First-principles data

Calculations on the reactant complex of the gas-phase reaction Si(CH3)3(N(CH3)2) + B(OH)(OSiH3)2 → Si(CH3)3(OB(OSiH3)2) + HN(CH3)2 (singlet; second reactant: a molecular model of boron's hydroxyl; surface modeled: silica) with ωB97X-D3(BJ) yield a H–N distance (bond formed in the reaction) of 1.76 Å and a Mayer bond order of the H–N bond formed in the reaction of 0.11.
Calculations on the transition state of the gas-phase protolysis Cu(iPr-amd) + CH3OH → Cu(CH3O) + HiPr-amd (singlet path; HiPr-amd: N,N'-diisopropylacetamidine, iPr-amd: N,N'-diisopropylacetamidinate) with ωB97X-D3(BJ) yield a r_H–N (forming bond) of 1.42 Å and a MBO of the forming H–N bond of 0.34.
With ωB97X-D3(BJ), we obtain for the TS of the addition channel leading to MoO(NH2NH)(OH)I2 in the gas-phase reaction of MoO2I2 with N2H4 (singlet reaction channel) a H-N distance (breaking bond) of 1.31 Å, a Mayer bond index of the breaking H···N bond of 0.38, a r_Mo–N (forming bond) of 2.15 Å, a MBO of the forming Mo–N bond of 0.99, a r_H–O (forming bond) of 1.19 Å and a MBO of the forming H–O bond of 0.53.
With ωB97X-D3(BJ), we obtain for the gas-phase silylation TS for SiH3N(CH3)2 + SiHCl3 → SiH3SiCl3 + HN(CH3)2 (reaction step 1 of 2 on the singlet potential energy surface) a H–N distance (bond formed in the reaction) of 1.03 Å and a Mayer bond order of the H–N bond formed in the reaction of 0.87.
With ωB97X-D3(BJ), we obtain for the gas-phase reaction Ru(cymene) + Si(NH2)4 → RuH(NHSi(NH2)3)(cymene) (second reactant: a molecular model of an amino group; surface modeled: silicon nitride; cymene: p-cymene) (remark: the new group bends back onto the metal, which a surface may not allow) a H–N distance in the product (broken bond) of 2.56 Å, a Mayer bond order (MBO) of the cleaved H–N bond in the product of 0.00, a new Ru–H bond length in the product of 1.61 Å, a Mayer's bond order for the new ruthenium-hydrogen bond in the reaction product of 0.88, a new Ru–N bond length in the product of 2.11 Å and a Mayer's bond order for the new ruthenium-nitrogen bond in the reaction product of 0.65.
Calculations on the reactant complex of the gas-phase reaction Ti(N(CH3)2)4 + C6H5OH → Ti(OC6H5)(N(CH3)2)3 + HN(CH3)2 (singlet; second reactant: a molecular model of a phenolic hydroxyl; surface modeled: an oxidised carbon mask, or a resist) with ωB97X-D3(BJ) yield a H–N distance (bond formed in the reaction) of 1.84 Å and a Mayer bond order of the H–N bond formed in the reaction of 0.09.
With ωB97X-D3(BJ), we obtain for the transition state of the gas-phase addition MoO2Cl2 + N2H4 → MoO(NH2NH)(OH)Cl2 (singlet path) a H-N distance (breaking bond) of 1.32 Å, a Mayer bond index of the breaking H···N bond of 0.37, a r_Mo–N (forming bond) of 2.15 Å, a MBO of the forming Mo–N bond of 0.98, a r_H–O (forming bond) of 1.17 Å and a MBO of the forming H–O bond of 0.54.
With ωB97X-D3(BJ), we obtain for the reactant complex of the gas-phase reaction Si(CH3)3(N(CH3)2) + HOSiH2OSiH2OH → Si(CH3)3(OSiH2OSiH2OH) + HN(CH3)2 (singlet; second reactant: a molecular model of a pair of neighbouring silanols; surface modeled: silica) a H–N distance (bond formed in the reaction) of 1.72 Å and a Mayer bond order of the H–N bond formed in the reaction of 0.12.
With ωB97X-D3(BJ), we obtain for the gas-phase reaction MoOF4 + cyclo[NHSiH2NHSiH2] → Mo(cyclo[NSiH2NHSiH2])(OH)F4 (second reactant: a molecular model of a silazane ring of two Si; surface modeled: silicon nitride) (remark: a structure keeps a stray imaginary mode) a R_H–N (reacting bond in reactant 2) of 1.00 Å and a H-N Mayer BO (reacting bond, reactant 2) of 0.96.
Calculations on the transition state of the gas-phase reaction Mo(CO)5 + Si(NH2)(OSiH3)3 → MoH(NHSi(OSiH3)3)(CO)5 (singlet path; second reactant: a molecular model of an amino group on oxide; surface modeled: silicon oxynitride) with ωB97X-D3(BJ) yield a H-N distance (breaking bond) of 1.68 Å, a Mayer bond index of the breaking H···N bond of 0.16, a r_Mo–H (forming bond) of 1.70 Å, a MBO of the forming Mo–H bond of 0.55, a r_Mo–N (forming bond) of 2.21 Å and a MBO of the forming Mo–N bond of 0.51.
Calculations on the reactant complex of the gas-phase reaction Zr(N(CH3)2)4 + cyclo[NHSiH2NHSiH2] → Zr(cyclo[NSiH2NHSiH2])(N(CH3)2)3 + HN(CH3)2 (singlet; second reactant: a molecular model of a silazane ring of two Si; surface modeled: silicon nitride) with ωB97X-D3(BJ) yield a H–N distance (bond formed in the reaction) of 2.72 Å and a Mayer bond order of the H–N bond formed in the reaction of 0.00.
With ωB97X-D3(BJ), we obtain for the product complex of the gas-phase silylation Ru(Me-amd)2(CO)2 + SiH4 → Ru(Me-amd)(SiH3)(CO)2 + HMe-amd (singlet; HMe-amd: N,N'-dimethylacetamidine, Me-amd: N,N'-dimethylacetamidinate) a H–N distance (bond formed in the reaction) of 1.02 Å and a Mayer bond order of the H–N bond formed in the reaction of 0.93.